{"compound": "CHCNH₂ adsorbed on the Co (0001) facet", "method": "r²SCAN+rVV10//rev-vdW-DF2", "remark": "the same calculation in rev-vdW-DF2 missed its lab check on binding energies", "harmonic Gibbs free energy of adsorption at 10 Pa and 200 °C [eV]": -1.96, "harmonic Gibbs free energy of adsorption at 10 Pa and 300 °C [eV]": -1.69, "harmonic Gibbs free energy of adsorption at 10 Pa and 400 °C [eV]": -1.43}
{"compound": "NH₃/β-Mo₂N(001) (mixed Mo/N termination)", "method": "optB88-vdW//rev-vdW-DF2", "remark": "the same calculation in rev-vdW-DF2 missed its lab check on binding energies; the program warned about an electronic state", "harmonic Gibbs free energy of adsorption at 10 Pa and 200 °C [eV]": -0.17, "harmonic Gibbs free energy of adsorption at 10 Pa and 300 °C [eV]": 0.05, "harmonic Gibbs free energy of adsorption at 10 Pa and 400 °C [eV]": 0.26}
{"compound": "BCl₃ adsorbed on the Mo (321) facet", "method": "optB88-vdW//rev-vdW-DF2", "remark": "the same calculation in rev-vdW-DF2 missed its lab check on binding energies; some starts fell apart, so it may be short-lived", "harmonic Gibbs free energy of adsorption at 10 Pa and 200 °C [eV]": -1.10, "harmonic Gibbs free energy of adsorption at 10 Pa and 300 °C [eV]": -0.85, "harmonic Gibbs free energy of adsorption at 10 Pa and 400 °C [eV]": -0.61}
{"compound": "SiCl2F2 adsorbed on Si/Ti-terminated C54-TiSi2(131) (axes a < b < c)", "method": "rev-vdW-DF2", "remark": "this method missed its lab check on binding energies", "harmonic Gibbs free energy of adsorption at 10 Pa and 200 °C [eV]": 0.57, "harmonic Gibbs free energy of adsorption at 10 Pa and 300 °C [eV]": 0.81, "harmonic Gibbs free energy of adsorption at 10 Pa and 400 °C [eV]": 1.05}
{"compound": "CH3NH2 adsorbed on Rh(111)", "method": "optB88-vdW//rev-vdW-DF2", "remark": "the same calculation in rev-vdW-DF2 missed its lab check on binding energies", "harmonic Gibbs free energy of adsorption at 10 Pa and 200 °C [eV]": -0.11, "harmonic Gibbs free energy of adsorption at 10 Pa and 300 °C [eV]": 0.14, "harmonic Gibbs free energy of adsorption at 10 Pa and 400 °C [eV]": 0.38}
{"compound": "AlCpI2 adsorbed on Al-terminated Al3Ti(110)", "method": "r²SCAN+rVV10//rev-vdW-DF2", "remark": "the same calculation in rev-vdW-DF2 missed its lab check on binding energies; some starts fell apart, so it may be short-lived", "harmonic Gibbs free energy of adsorption at 10 Pa and 200 °C [eV]": -0.97, "harmonic Gibbs free energy of adsorption at 10 Pa and 300 °C [eV]": -0.69, "harmonic Gibbs free energy of adsorption at 10 Pa and 400 °C [eV]": -0.42}
{"compound": "CH₂CNH on the mixed nickel/silicon-terminated NiSi (111) surface", "method": "rev-vdW-DF2", "remark": "this method missed its lab check on binding energies", "harmonic Gibbs free energy of adsorption at 10 Pa and 200 °C [eV]": -1.17, "harmonic Gibbs free energy of adsorption at 10 Pa and 300 °C [eV]": -0.87, "harmonic Gibbs free energy of adsorption at 10 Pa and 400 °C [eV]": -0.58}
{"compound": "HI adsorbed on Ni-terminated δ-Ni₂Si(100) (axes b < a < c)", "method": "RPBE//rev-vdW-DF2", "remark": "the same calculation in rev-vdW-DF2 missed its lab check on binding energies", "harmonic Gibbs free energy of adsorption at 10 Pa and 200 °C [eV]": 0.73, "harmonic Gibbs free energy of adsorption at 10 Pa and 300 °C [eV]": 0.95, "harmonic Gibbs free energy of adsorption at 10 Pa and 400 °C [eV]": 1.15}
{"compound": "Al(C2H5)2F adsorbed on Al/Rh-terminated RhAl(110)", "method": "optB88-vdW//rev-vdW-DF2", "remark": "the same calculation in rev-vdW-DF2 missed its lab check on binding energies", "harmonic Gibbs free energy of adsorption at 10 Pa and 200 °C [eV]": -0.41, "harmonic Gibbs free energy of adsorption at 10 Pa and 300 °C [eV]": -0.10, "harmonic Gibbs free energy of adsorption at 10 Pa and 400 °C [eV]": 0.19}
{"compound": "CH₂CHCCH adsorbed on the Ru (101̄5) facet", "method": "rev-vdW-DF2", "remark": "this method missed its lab check on binding energies", "harmonic Gibbs free energy of adsorption at 10 Pa and 200 °C [eV]": -2.78, "harmonic Gibbs free energy of adsorption at 10 Pa and 300 °C [eV]": -2.48, "harmonic Gibbs free energy of adsorption at 10 Pa and 400 °C [eV]": -2.18}
{"compound": "CO adsorbed on the Ni (111) facet", "method": "r²SCAN+rVV10//rev-vdW-DF2", "remark": "the same calculation in rev-vdW-DF2 missed its lab check on binding energies", "harmonic Gibbs free energy of adsorption at 10 Pa and 200 °C [eV]": -0.86, "harmonic Gibbs free energy of adsorption at 10 Pa and 300 °C [eV]": -0.62, "harmonic Gibbs free energy of adsorption at 10 Pa and 400 °C [eV]": -0.39}
{"compound": "Al(CH3)ClF adsorbed on Al/Ir-terminated IrAl(110)", "method": "rev-vdW-DF2", "remark": "this method missed its lab check on binding energies", "harmonic Gibbs free energy of adsorption at 10 Pa and 200 °C [eV]": -0.68, "harmonic Gibbs free energy of adsorption at 10 Pa and 300 °C [eV]": -0.40, "harmonic Gibbs free energy of adsorption at 10 Pa and 400 °C [eV]": -0.13}
{"compound": "CpH adsorbed on Ru/Si-terminated CsCl-type RuSi(110)", "method": "r²SCAN+rVV10//rev-vdW-DF2", "remark": "the same calculation in rev-vdW-DF2 missed its lab check on binding energies", "harmonic Gibbs free energy of adsorption at 10 Pa and 200 °C [eV]": -0.12, "harmonic Gibbs free energy of adsorption at 10 Pa and 300 °C [eV]": 0.16, "harmonic Gibbs free energy of adsorption at 10 Pa and 400 °C [eV]": 0.44}
{"compound": "CO adsorbed on Si-terminated MnP-type RhSi(011) (axes b < a < c)", "method": "r²SCAN+rVV10//rev-vdW-DF2", "remark": "the same calculation in rev-vdW-DF2 missed its lab check on binding energies", "harmonic Gibbs free energy of adsorption at 10 Pa and 200 °C [eV]": -0.14, "harmonic Gibbs free energy of adsorption at 10 Pa and 300 °C [eV]": 0.09, "harmonic Gibbs free energy of adsorption at 10 Pa and 400 °C [eV]": 0.33}
{"compound": "HF on a tetragonal MoSi₂(110) surface terminated by both Mo and Si atoms", "method": "optB88-vdW//rev-vdW-DF2", "remark": "the same calculation in rev-vdW-DF2 missed its lab check on binding energies", "harmonic Gibbs free energy of adsorption at 10 Pa and 200 °C [eV]": 0.62, "harmonic Gibbs free energy of adsorption at 10 Pa and 300 °C [eV]": 0.82, "harmonic Gibbs free energy of adsorption at 10 Pa and 400 °C [eV]": 1.02}
{"compound": "CpH adsorbed on Si-terminated HfSi(210) (axes b < c < a)", "method": "r²SCAN+rVV10//rev-vdW-DF2", "remark": "the same calculation in rev-vdW-DF2 missed its lab check on binding energies", "harmonic Gibbs free energy of adsorption at 10 Pa and 200 °C [eV]": 0.11, "harmonic Gibbs free energy of adsorption at 10 Pa and 300 °C [eV]": 0.38, "harmonic Gibbs free energy of adsorption at 10 Pa and 400 °C [eV]": 0.65}
{"compound": "HI adsorbed on the W (110) facet", "method": "optB88-vdW//rev-vdW-DF2", "remark": "the same calculation in rev-vdW-DF2 missed its lab check on binding energies", "harmonic Gibbs free energy of adsorption at 10 Pa and 200 °C [eV]": 0.30, "harmonic Gibbs free energy of adsorption at 10 Pa and 300 °C [eV]": 0.52, "harmonic Gibbs free energy of adsorption at 10 Pa and 400 °C [eV]": 0.75}
{"compound": "NbCl5 adsorbed on Si-terminated NbSi2(10-12)", "method": "RPBE//rev-vdW-DF2", "remark": "the same calculation in rev-vdW-DF2 missed its lab check on binding energies", "harmonic Gibbs free energy of adsorption at 10 Pa and 200 °C [eV]": 0.61, "harmonic Gibbs free energy of adsorption at 10 Pa and 300 °C [eV]": 0.90, "harmonic Gibbs free energy of adsorption at 10 Pa and 400 °C [eV]": 1.18}
{"compound": "SiClF3 adsorbed on Si-terminated TaSi2(10-12)", "method": "r²SCAN+rVV10//rev-vdW-DF2", "remark": "the same calculation in rev-vdW-DF2 missed its lab check on binding energies", "harmonic Gibbs free energy of adsorption at 10 Pa and 200 °C [eV]": 0.85, "harmonic Gibbs free energy of adsorption at 10 Pa and 300 °C [eV]": 1.08, "harmonic Gibbs free energy of adsorption at 10 Pa and 400 °C [eV]": 1.30}
{"compound": "AlCp adsorbed on Al-terminated RuAl(100)", "method": "rev-vdW-DF2", "remark": "this method missed its lab check on binding energies", "harmonic Gibbs free energy of adsorption at 10 Pa and 200 °C [eV]": 0.28, "harmonic Gibbs free energy of adsorption at 10 Pa and 300 °C [eV]": 0.51, "harmonic Gibbs free energy of adsorption at 10 Pa and 400 °C [eV]": 0.73}
{"compound": "Si2H6 adsorbed on Si-terminated IrSi(011) (axes b < a < c)", "method": "optB88-vdW//rev-vdW-DF2", "remark": "the same calculation in rev-vdW-DF2 missed its lab check on binding energies; some starts fell apart, so it may be short-lived", "harmonic Gibbs free energy of adsorption at 10 Pa and 200 °C [eV]": 0.64, "harmonic Gibbs free energy of adsorption at 10 Pa and 300 °C [eV]": 0.87, "harmonic Gibbs free energy of adsorption at 10 Pa and 400 °C [eV]": 1.09}
{"compound": "O₂ on a ScSi(010) surface terminated by both Sc and Si atoms (indexed with c < a < b)", "method": "r²SCAN+rVV10//rev-vdW-DF2", "remark": "the same calculation in rev-vdW-DF2 missed its lab check on binding energies; the program warned about an electronic state", "harmonic Gibbs free energy of adsorption at 10 Pa and 200 °C [eV]": -2.79, "harmonic Gibbs free energy of adsorption at 10 Pa and 300 °C [eV]": -2.55, "harmonic Gibbs free energy of adsorption at 10 Pa and 400 °C [eV]": -2.32}
{"compound": "Al(EtCp)Cl2 adsorbed on Al/Ni-terminated NiAl(110)", "method": "optB88-vdW//rev-vdW-DF2", "remark": "the same calculation in rev-vdW-DF2 missed its lab check on binding energies", "harmonic Gibbs free energy of adsorption at 10 Pa and 200 °C [eV]": -0.52, "harmonic Gibbs free energy of adsorption at 10 Pa and 300 °C [eV]": -0.24, "harmonic Gibbs free energy of adsorption at 10 Pa and 400 °C [eV]": 0.02}
{"compound": "Co(iPr-dad)2 adsorbed on Si-terminated CoSi2(111)", "system": "iPr-dad: 1,4-diisopropyl-1,4-diazabutadiene", "method": "rev-vdW-DF2", "remark": "this method missed its lab check on binding energies", "harmonic Gibbs free energy of adsorption at 10 Pa and 200 °C [eV]": 0.16, "harmonic Gibbs free energy of adsorption at 10 Pa and 300 °C [eV]": 0.50, "harmonic Gibbs free energy of adsorption at 10 Pa and 400 °C [eV]": 0.82}
{"compound": "HCl adsorbed on Co/Si-terminated CoSi(100)", "method": "rev-vdW-DF2", "remark": "this method missed its lab check on binding energies", "harmonic Gibbs free energy of adsorption at 10 Pa and 200 °C [eV]": 0.56, "harmonic Gibbs free energy of adsorption at 10 Pa and 300 °C [eV]": 0.76, "harmonic Gibbs free energy of adsorption at 10 Pa and 400 °C [eV]": 0.96}
{"compound": "N2 adsorbed on Ir(211)", "method": "r²SCAN+rVV10//rev-vdW-DF2", "remark": "the same calculation in rev-vdW-DF2 missed its lab check on binding energies", "harmonic Gibbs free energy of adsorption at 10 Pa and 200 °C [eV]": -0.03, "harmonic Gibbs free energy of adsorption at 10 Pa and 300 °C [eV]": 0.18, "harmonic Gibbs free energy of adsorption at 10 Pa and 400 °C [eV]": 0.40}
{"compound": "Si2Cl6 adsorbed on Si-terminated Mo5Si3(110)", "method": "r²SCAN+rVV10//rev-vdW-DF2", "remark": "the same calculation in rev-vdW-DF2 missed its lab check on binding energies", "harmonic Gibbs free energy of adsorption at 10 Pa and 200 °C [eV]": 0.75, "harmonic Gibbs free energy of adsorption at 10 Pa and 300 °C [eV]": 1.00, "harmonic Gibbs free energy of adsorption at 10 Pa and 400 °C [eV]": 1.25}